Computed values

1. AgNaF$_4$ in Fmmm, no. 69, sodium-site calcium, 1 out of 4: LDA (remark: doubtful: the moment doesn't fit the electron count, so bands are partly filled on this k-mesh) calculated largest gap near E$_F$ 3.465 eV, calculated E$_{LUMO}$ − E$_{HOMO}$ 0.000 eV
2. Mo$_2$Na$_8$N$_4$SO$_3$ in P1, no. 1: HSE06 formation energy from the elements -1.02 eV/atom